Relaxed structures from a DFT study of N on O's site next to a vacancy of O in ZrSiO4 (I41/amd)

They can include metastable forms and reference structures, such as a clean host or a free molecule. Learned potentials proposed many of the starting structures, and made any amorphous part.

A periodic cell (NO118Si30Zr30, charge -1), relaxed in HSE06:
179
Lattice="-9.9233 3.3078 -8.9489 3.3078 9.9233 8.9489 9.9233 -3.3078 -8.9489" pbc="T T T"
O 0.011 1.217 -15.984
Si 0.009 -0.003 -14.915
O 1.233 3.31 -14.49
O 1.228 -0.003 -13.845
Zr 3.309 -0.004 -13.423
Si 0.005 3.314 -13.428
N -3.31 2.048 -13.159
O 3.312 2.091 -13.004
O 0.003 2.096 -12.357
O -0.001 4.526 -12.348
Si -3.312 3.244 -11.986
Zr -0.012 0.004 -11.937
Si 3.305 3.306 -11.93
O 2.09 0.003 -11.516
O 4.52 0 -11.513
O 2.092 6.614 -11.511
O -4.52 3.289 -10.867
O -2.103 3.29 -10.868
O 2.088 3.308 -10.859
O 4.519 3.305 -10.855
Si 3.303 -0.001 -10.441
Zr -6.609 3.303 -10.445
Zr -0.02 3.313 -10.446
Si 3.308 6.617 -10.44
O 6.614 -1.207 -10.037
O -0.001 1.22 -10.023
O 6.613 1.213 -10.009
O -0.004 5.408 -10.015
O -3.31 1.204 -9.364
O 3.307 1.216 -9.369
O -3.308 5.401 -9.37
O 3.307 5.402 -9.366
O 3.304 7.831 -9.366
Zr -3.312 3.303 -8.978
Si -0.002 0.005 -8.95
Si 6.614 -0.012 -8.941
Zr 3.301 3.309 -8.95
Si 0 6.627 -8.941
O -7.832 3.306 -8.533
O -5.401 3.305 -8.535
O -1.221 3.316 -8.535
O 1.208 3.318 -8.533
O 5.397 3.3 -8.527
O 1.21 0.009 -7.873
O 5.391 -0.039 -7.881
O 7.836 -0.039 -7.881
O -1.216 6.63 -7.87
O 1.216 6.628 -7.871
O 5.398 6.615 -7.874
Zr 3.305 0.002 -7.456
Si -6.618 3.304 -7.461
Si -0.007 3.327 -7.458
Zr -3.305 6.613 -7.459
Zr 3.306 6.62 -7.456
Si 6.612 3.293 -7.45
O -3.311 2.092 -7.043
O 3.293 2.101 -7.048
O -3.311 4.524 -7.043
O 3.306 4.528 -7.038
O 3.318 8.708 -7.042
O -0.008 2.105 -6.388
O 6.613 2.085 -6.373
O -6.611 4.52 -6.386
O -0.004 4.542 -6.386
O 6.613 4.519 -6.387
O 0.001 8.773 -6.391
Zr -0.007 0.007 -5.966
Si -3.31 3.308 -5.973
Si 3.303 3.31 -5.968
Zr -6.613 6.614 -5.967
Zr 6.616 6.606 -5.962
Zr 0 6.67 -5.961
Zr 6.614 -0.056 -5.935
O 4.486 0.03 -5.581
O 8.741 0.032 -5.58
O 2.071 0.001 -5.541
O -4.523 6.613 -5.545
O -2.095 6.617 -5.546
O 2.096 6.622 -5.547
O 4.524 6.616 -5.545
O -4.524 3.307 -4.895
O -2.097 3.308 -4.896
O 2.089 3.308 -4.895
O 4.516 3.309 -4.893
O 8.712 3.307 -4.892
O -2.112 9.909 -4.892
O 2.112 9.911 -4.893
Si 3.299 0.002 -4.48
Zr -0.004 3.317 -4.481
Zr 6.615 3.281 -4.478
Si -3.308 6.613 -4.471
Si 3.309 6.617 -4.471
Zr -0.001 9.952 -4.483
O -0.009 1.218 -4.056
O 0 5.385 -4.05
O 6.619 5.396 -4.057
O -6.613 7.83 -4.054
O 0 7.804 -4.055
O 6.62 7.827 -4.052
O 6.612 1.231 -4.039
O -3.31 1.218 -3.399
O 3.304 1.215 -3.402
O -3.308 5.397 -3.397
O 3.306 5.4 -3.401
O 9.925 5.398 -3.397
O -3.315 7.825 -3.395
O 3.316 7.829 -3.395
Si -0.004 0.002 -2.98
Zr -3.308 3.302 -2.981
Zr 3.308 3.306 -2.984
Zr 9.92 3.315 -2.979
Si 0.001 6.601 -2.98
Si 6.621 6.608 -2.981
Zr -3.298 9.922 -2.987
O -1.216 3.308 -2.564
O 1.216 3.308 -2.565
O 5.397 3.315 -2.562
O 7.833 3.313 -2.562
O -5.4 9.924 -2.564
O -1.229 9.897 -2.542
O 1.227 9.899 -2.542
O 1.213 0 -1.912
O -1.215 6.605 -1.903
O 1.216 6.606 -1.903
O 5.405 6.609 -1.909
O 7.836 6.611 -1.905
Si 0.001 3.306 -1.493
Si 6.615 3.308 -1.494
Zr -3.308 6.61 -1.484
Zr 3.316 6.618 -1.487
Si -0.001 9.911 -1.491
Zr 9.924 6.621 -1.447
O 3.311 2.092 -1.075
O 3.307 4.522 -1.073
O 9.925 4.528 -1.069
O -3.317 8.701 -1.067
O 3.314 8.709 -1.069
O -3.311 11.134 -1.073
O 0.009 2.092 -0.421
O -0.002 4.521 -0.417
O 6.62 4.521 -0.417
O -0.001 8.701 -0.407
O 6.603 8.708 -0.421
Si 3.31 3.306 -0.001
Zr 0.001 6.614 0.003
Zr 6.644 6.617 0.008
Zr 13.208 6.62 0.006
Si -3.311 9.92 0.001
O -2.095 6.609 0.423
O 2.097 6.618 0.42
O 4.527 6.616 0.418
O 8.716 6.661 0.435
O 11.132 6.661 0.435
O 2.097 3.308 1.074
O 4.525 3.307 1.072
O -2.096 9.92 1.075
O 2.09 9.926 1.073
Zr -0.001 3.309 1.493
Si 3.313 6.618 1.492
Zr -0.003 9.925 1.493
Si 9.925 6.819 1.591
O 0.012 5.407 1.904
O 6.605 5.397 1.907
O 0 7.833 1.915
O 6.604 7.83 1.914
O 3.309 5.402 2.565
O 3.306 7.834 2.566
O -3.305 12.012 2.563
Si 0.002 6.616 2.985
Si 6.606 6.61 2.983
O -1.216 9.922 3.405
O 1.211 9.925 3.404
O 1.217 6.614 4.058
O 5.388 6.611 4.054
Zr 3.307 6.617 4.477
Si -0.002 9.923 4.483
O 3.297 8.709 4.895
O 6.607 8.707 5.541
O 2.088 9.924 7.044

A periodic cell (NO118Si30Zr30, charge -1), relaxed in DD-r2SCAN (25.7% exact exchange):
179
Lattice="-9.8774 3.2925 -8.9279 3.2925 9.8774 8.9279 9.8774 -3.2925 -8.9279" pbc="T T T"
O 0.013 1.212 -15.941
Si 0.011 -0.004 -14.881
O 1.229 3.295 -14.451
O 1.225 -0.004 -13.818
Zr 3.294 -0.004 -13.392
Si 0.004 3.299 -13.398
N -3.295 2.037 -13.12
O 3.298 2.08 -12.969
O 0.003 2.085 -12.334
O 0 4.506 -12.325
Si -3.296 3.23 -11.957
Zr -0.011 0.004 -11.909
Si 3.29 3.291 -11.903
O 2.079 0.002 -11.484
O 4.501 -0.001 -11.481
O 2.081 6.583 -11.479
O -4.5 3.275 -10.846
O -2.092 3.277 -10.847
O 2.078 3.293 -10.84
O 4.5 3.29 -10.835
Si 3.288 -0.001 -10.417
Zr -6.578 3.288 -10.422
Zr -0.019 3.297 -10.422
Si 3.294 6.586 -10.416
O 6.584 -1.201 -10.009
O 0 1.216 -9.995
O 6.583 1.209 -9.982
O -0.003 5.383 -9.987
O 3.292 1.211 -9.353
O -3.292 5.375 -9.353
O 3.289 7.796 -9.35
O -3.295 1.199 -9.349
O 3.292 5.375 -9.35
Zr -3.296 3.288 -8.957
Si -0.001 0.005 -8.929
Si 6.584 -0.01 -8.922
Zr 3.286 3.293 -8.929
Si 0 6.597 -8.921
O -7.797 3.291 -8.508
O -5.375 3.289 -8.51
O -1.216 3.301 -8.51
O 1.204 3.304 -8.508
O 5.371 3.284 -8.502
O 1.206 0.009 -7.86
O 5.366 -0.038 -7.87
O 7.802 -0.037 -7.87
O -1.211 6.6 -7.857
O 1.212 6.598 -7.858
O 5.373 6.584 -7.861
Zr 3.291 0.002 -7.439
Si -6.587 3.288 -7.444
Si -0.006 3.312 -7.441
Si 6.582 3.275 -7.433
Zr -3.289 6.583 -7.442
Zr 3.291 6.589 -7.439
O -3.295 2.081 -7.022
O 3.277 2.09 -7.027
O -3.296 4.504 -7.022
O 3.291 4.508 -7.017
O 3.304 8.666 -7.022
O -0.007 2.095 -6.379
O 6.583 2.071 -6.365
O -6.58 4.5 -6.377
O -0.004 4.523 -6.377
O 6.582 4.497 -6.378
O 0.001 8.732 -6.382
Zr -0.006 0.007 -5.953
Si -3.294 3.293 -5.959
Si 3.288 3.294 -5.955
Zr -6.582 6.584 -5.953
Zr 6.584 -0.062 -5.923
Zr 0 6.639 -5.948
Zr 6.586 6.575 -5.948
O 4.467 0.031 -5.564
O 8.7 0.034 -5.564
O 2.061 0.001 -5.523
O -4.502 6.582 -5.528
O -2.084 6.587 -5.529
O 2.086 6.591 -5.529
O 4.505 6.585 -5.527
O -4.503 3.291 -4.889
O -2.085 3.293 -4.89
O 2.078 3.292 -4.889
O 4.497 3.293 -4.888
O 8.671 3.292 -4.886
O -2.102 9.859 -4.886
O 2.103 9.862 -4.886
Si 3.285 0.002 -4.471
Zr -0.003 3.301 -4.471
Zr 6.585 3.265 -4.469
Si -3.292 6.583 -4.461
Si 3.294 6.586 -4.461
Zr 0 9.904 -4.472
O -0.009 1.213 -4.041
O 6.582 1.227 -4.023
O 0.001 5.359 -4.036
O 6.589 5.369 -4.043
O -6.582 7.795 -4.04
O 0.001 7.769 -4.041
O 6.59 7.791 -4.038
O -3.294 1.213 -3.397
O 3.289 1.21 -3.4
O -3.292 5.371 -3.396
O 3.29 5.373 -3.399
O 9.88 5.372 -3.395
O -3.3 7.79 -3.392
O 3.302 7.793 -3.392
Si -0.004 0.002 -2.974
Zr -3.292 3.287 -2.975
Zr 3.294 3.291 -2.978
Zr 9.874 3.299 -2.973
Si 0.002 6.571 -2.973
Si 6.591 6.576 -2.974
Zr -3.282 9.876 -2.981
O -1.211 3.292 -2.553
O 1.212 3.292 -2.555
O 5.371 3.3 -2.551
O 7.798 3.298 -2.552
O -5.374 9.879 -2.553
O -1.224 9.848 -2.531
O 1.223 9.85 -2.531
O 1.209 0 -1.913
O -1.21 6.575 -1.904
O 1.212 6.575 -1.904
O 5.38 6.578 -1.91
O 7.802 6.58 -1.906
Si 0.002 3.291 -1.49
Si 6.585 3.293 -1.491
Zr -3.293 6.58 -1.481
Zr 3.3 6.587 -1.484
Si -0.001 9.864 -1.488
Zr 9.879 6.591 -1.445
O 3.296 2.081 -1.068
O 3.292 4.503 -1.065
O 9.88 4.508 -1.062
O -3.302 8.66 -1.06
O 3.3 8.668 -1.061
O -3.295 11.084 -1.066
O 0.01 2.081 -0.426
O -0.001 4.501 -0.423
O 6.59 4.502 -0.422
O -0.001 8.659 -0.411
O 6.573 8.666 -0.425
Si 3.294 3.291 -0.001
Zr 0.002 6.583 0.002
Zr 6.612 6.586 0.007
Zr 13.149 6.589 0.005
Si -3.295 9.874 0
O -2.084 6.577 0.427
O 2.086 6.588 0.423
O 4.508 6.586 0.422
O 8.676 6.631 0.44
O 11.083 6.631 0.44
O 2.086 3.292 1.066
O 4.506 3.291 1.064
O -2.085 9.873 1.067
O 2.079 9.881 1.064
Zr -0.001 3.294 1.488
Si 3.298 6.587 1.488
Zr -0.003 9.879 1.488
Si 9.879 6.786 1.585
O 0.013 5.381 1.904
O 6.574 5.371 1.907
O 0.001 7.798 1.916
O 6.573 7.795 1.915
O 3.294 5.375 2.553
O 3.291 7.799 2.554
O -3.289 11.955 2.552
Si 0.003 6.585 2.977
Si 6.575 6.579 2.975
O -1.211 9.876 3.402
O 1.207 9.88 3.4
O 1.213 6.583 4.043
O 5.361 6.58 4.039
Zr 3.292 6.587 4.467
Si -0.001 9.877 4.472
O 3.282 8.668 4.888
O 6.578 8.666 5.521
O 2.078 9.878 7.022

A periodic cell (NO118Si30Zr30, charge -1), relaxed in r2SCAN:
179
Lattice="-9.9343 3.3114 -8.9818 3.3114 9.9343 8.9818 9.9343 -3.3114 -8.9818" pbc="T T T"
O 0.013 1.22 -16.038
Si 0.011 -0.004 -14.971
O 1.236 3.314 -14.539
O 1.233 -0.004 -13.901
Zr 3.313 -0.004 -13.473
Si 0.005 3.318 -13.479
N -3.314 2.049 -13.201
O 3.317 2.091 -13.048
O 0.003 2.096 -12.408
O -0.001 4.533 -12.399
Zr -0.011 0.004 -11.981
Si -3.315 3.248 -12.03
Si 3.309 3.31 -11.975
O 2.09 0.003 -11.554
O 4.528 -0.001 -11.551
O 2.092 6.621 -11.549
O -4.527 3.293 -10.912
O -2.103 3.294 -10.913
O 2.089 3.311 -10.905
O 4.527 3.308 -10.9
Si 3.306 -0.001 -10.48
Zr -6.616 3.307 -10.484
Zr -0.019 3.316 -10.485
Si 3.313 6.624 -10.479
O 6.622 -1.21 -10.07
O 0 1.224 -10.056
O 6.621 1.217 -10.042
O -0.004 5.413 -10.048
O -3.314 1.207 -9.405
O 3.311 1.219 -9.408
O -3.311 5.405 -9.409
O 3.311 5.405 -9.406
O 3.308 7.842 -9.406
Si -0.001 0.005 -8.984
Si 6.622 -0.01 -8.976
Zr -3.315 3.306 -9.011
Zr 3.305 3.312 -8.983
Si 0 6.635 -8.975
O -7.842 3.31 -8.56
O -5.405 3.308 -8.562
O -1.224 3.32 -8.562
O 1.212 3.322 -8.56
O 5.401 3.303 -8.554
O 1.213 0.009 -7.907
O 5.396 -0.038 -7.916
O 7.847 -0.038 -7.916
O -1.219 6.638 -7.904
O 1.22 6.636 -7.905
O 5.403 6.622 -7.908
Zr 3.309 0.002 -7.484
Si -6.625 3.307 -7.489
Si -0.006 3.331 -7.486
Si 6.62 3.295 -7.477
Zr -3.308 6.62 -7.487
Zr 3.31 6.627 -7.484
O -3.314 2.092 -7.065
O 3.296 2.101 -7.07
O -3.314 4.531 -7.065
O 3.31 4.534 -7.06
O 3.323 8.715 -7.064
O -0.007 2.105 -6.417
O 6.621 2.083 -6.402
O -6.618 4.527 -6.415
O -0.004 4.549 -6.414
O 6.62 4.525 -6.416
O 0.001 8.78 -6.421
Zr 6.622 -0.059 -5.96
Zr -0.007 0.007 -5.989
Si -3.313 3.312 -5.995
Si 3.307 3.313 -5.99
Zr -6.619 6.622 -5.989
Zr 6.624 6.613 -5.984
Zr 0 6.677 -5.983
O 2.072 0.001 -5.558
O 4.494 0.031 -5.598
O 8.749 0.033 -5.597
O -4.529 6.62 -5.562
O -2.095 6.624 -5.562
O 2.097 6.629 -5.563
O 4.532 6.623 -5.561
O -4.53 3.31 -4.918
O -2.096 3.312 -4.919
O 2.089 3.311 -4.918
O 4.524 3.312 -4.917
O 8.719 3.311 -4.915
O -2.113 9.917 -4.915
O 2.113 9.919 -4.916
Si 3.304 0.002 -4.498
Zr -0.004 3.32 -4.498
Zr 6.622 3.285 -4.496
Si -3.311 6.62 -4.488
Si 3.313 6.624 -4.488
Zr 0 9.961 -4.5
O -0.009 1.221 -4.066
O 0.001 5.388 -4.061
O 6.627 5.4 -4.068
O -6.62 7.841 -4.065
O 0.001 7.814 -4.065
O 6.629 7.837 -4.063
O 6.62 1.235 -4.049
O -3.313 1.221 -3.417
O 3.309 1.218 -3.42
O -3.311 5.401 -3.415
O 3.309 5.403 -3.419
O 9.937 5.402 -3.415
O -3.319 7.835 -3.412
O 3.321 7.839 -3.412
Si -0.004 0.002 -2.992
Zr -3.311 3.306 -2.993
Zr 3.312 3.31 -2.996
Zr 9.931 3.318 -2.991
Si 0.002 6.608 -2.991
Si 6.629 6.615 -2.992
Zr -3.301 9.933 -2.999
O -1.219 3.311 -2.569
O 1.22 3.311 -2.571
O 5.401 3.319 -2.567
O 7.844 3.317 -2.568
O -5.404 9.935 -2.569
O -1.232 9.906 -2.548
O 1.23 9.909 -2.548
O 1.217 0 -1.925
O -1.218 6.612 -1.915
O 1.22 6.613 -1.915
O 5.41 6.616 -1.921
O 7.848 6.618 -1.917
Si 0.002 3.31 -1.499
Si 6.623 3.312 -1.5
Zr -3.312 6.618 -1.49
Zr 3.32 6.625 -1.493
Zr 9.936 6.628 -1.454
Si -0.001 9.921 -1.497
O 3.315 2.092 -1.075
O 3.311 4.529 -1.072
O 9.937 4.536 -1.069
O -3.32 8.708 -1.067
O 3.318 8.717 -1.069
O -3.315 11.149 -1.073
O 0.011 2.092 -0.427
O -0.002 4.527 -0.424
O 6.628 4.528 -0.424
O -0.001 8.708 -0.414
O 6.61 8.715 -0.427
Si 3.314 3.31 -0.002
Zr 0.002 6.621 0.002
Zr 6.65 6.624 0.007
Zr 13.224 6.627 0.005
Si -3.314 9.931 0
O -2.095 6.615 0.429
O 2.097 6.626 0.425
O 4.534 6.623 0.424
O 8.724 6.668 0.442
O 11.147 6.669 0.442
O 2.097 3.311 1.073
O 4.533 3.31 1.071
O -2.096 9.931 1.073
O 2.09 9.937 1.071
Zr 0 3.313 1.497
Si 3.317 6.625 1.497
Zr -0.003 9.936 1.497
Si 9.936 6.827 1.596
O 0.013 5.411 1.915
O 6.612 5.401 1.918
O 0.001 7.844 1.926
O 6.611 7.841 1.926
O 3.313 5.405 2.569
O 3.31 7.844 2.57
O -3.308 12.023 2.568
Si 0.002 6.623 2.995
Si 6.612 6.617 2.993
O -1.219 9.933 3.422
O 1.215 9.936 3.42
O 1.22 6.621 4.068
O 5.391 6.618 4.064
Zr 3.311 6.624 4.494
Si -0.001 9.934 4.499
O 3.301 8.717 4.917
O 6.616 8.715 5.555
O 2.089 9.935 7.065
